{"compound": "CaPbBr4", "space_group": "#10", "method": "r²SCAN+rVV10", "electron mass within layers [m_e]": 0.53, "electron density of states mass [m_e]": 1.7, "effective density of conduction states at 300 K [per cm³]": 5.4e+19, "distance to the next conduction band [eV]": 0.78, "hole mass [m_e]": 1.3, "hole mass within layers [m_e]": 1.0}
{"compound": "HgPuCl6", "space_group": "#12", "method": "r²SCAN+rVV10", "electron mass within layers [m_e]": 5.9, "electron density of states mass [m_e]": 7.4, "effective density of conduction states at 300 K [per cm³]": 5.1e+20, "distance to the next conduction band of its spin [eV]": 0.16, "distance to the conduction bottom of the other spin [eV]": 1.11, "hole mass [m_e]": 1.9}
{"compound": "TiS2Cl2", "space_group": "#12", "method": "r²SCAN+rVV10", "electron mass within layers [m_e]": 5.2, "electron density of states mass [m_e]": 7.1, "effective density of conduction states at 300 K [per cm³]": 4.8e+20, "distance to the next conduction band [eV]": 0.76, "hole mass [m_e]": 2.8, "hole mass within layers [m_e]": 4.4}
{"compound": "InSiS3", "space_group": "#12", "method": "r²SCAN+rVV10", "electron mass within layers [m_e]": 0.33, "electron density of states mass [m_e]": 1.2, "effective density of conduction states at 300 K [per cm³]": 3.3e+19, "distance to the next conduction band [eV]": 0.13, "hole mass [m_e]": 2.1, "hole mass within layers [m_e]": 1.9}
{"compound": "Cu2P8Se3I2", "space_group": "#57", "method": "r²SCAN+rVV10", "electron mass within layers [m_e]": 0.98, "electron density of states mass [m_e]": 0.89, "effective density of conduction states at 300 K [per cm³]": 2.1e+19, "distance to the next conduction band [eV]": 0.02, "hole mass [m_e]": 6.5, "hole mass within layers [m_e]": 5.0}
{"compound": "SrMn5Cl12", "space_group": "#12", "method": "r²SCAN+U+rVV10", "electron mass within layers [m_e]": 1.4, "electron density of states mass [m_e]": 4.5, "effective density of conduction states at 300 K [per cm³]": 2.4e+20, "distance to the next conduction band of its spin [eV]": 0.01, "distance to the conduction bottom of the other spin [eV]": 0.21, "hole mass [m_e]": 8.2}
{"compound": "AlSnBrCl4", "space_group": "#12", "method": "r²SCAN+rVV10", "electron mass within layers [m_e]": 0.55, "electron density of states mass [m_e]": 4.4, "effective density of conduction states at 300 K [per cm³]": 2.3e+20, "distance to the next conduction band [eV]": 0.07, "hole mass [m_e]": 1.3, "hole mass within layers [m_e]": 1.0}
{"compound": "C4H12F2Ga2N2O8P2", "space_group": "#2", "method": "r²SCAN+rVV10", "electron mass within layers [m_e]": 0.62, "electron density of states mass [m_e]": 0.73, "effective density of conduction states at 300 K [per cm³]": 1.6e+19, "distance to the next conduction band [eV]": 1.36, "hole mass [m_e]": 8.2, "hole mass within layers [m_e]": 5.5}
{"compound": "In2V3Cl8", "space_group": "C2/m", "method": "r²SCAN+U+rVV10", "electron mass within layers [m_e]": 2.2, "electron density of states mass [m_e]": 3.0, "effective density of conduction states at 300 K [per cm³]": 1.3e+20, "distance to the next conduction band of its spin [eV]": 0.02, "hole mass [m_e]": 11, "hole mass within layers [m_e]": 15}
{"compound": "CoPaTe2", "space_group": "P1", "method": "r²SCAN+rVV10", "electron mass within layers [m_e]": 0.93, "electron density of states mass [m_e]": 2.3, "effective density of conduction states at 300 K [per cm³]": 9e+19, "distance to the next conduction band [eV]": 0.35, "hole mass [m_e]": 0.86, "hole mass within layers [m_e]": 1.5}
{"compound": "MoTe4Br", "space_group": "#2", "method": "r²SCAN+rVV10", "electron mass within layers [m_e]": 0.45, "electron density of states mass [m_e]": 0.98, "effective density of conduction states at 300 K [per cm³]": 2.4e+19, "distance to the next conduction band [eV]": 0.30, "hole mass [m_e]": 1.0, "hole mass within layers [m_e]": 1.0}
{"compound": "strontium bromide iodide", "space_group": "#12", "method": "r²SCAN+rVV10", "electron mass within layers [m_e]": 0.60, "electron density of states mass [m_e]": 1.5, "effective density of conduction states at 300 K [per cm³]": 4.8e+19, "distance to the next conduction band [eV]": 0.15, "hole mass [m_e]": 1.4, "hole mass within layers [m_e]": 2.4}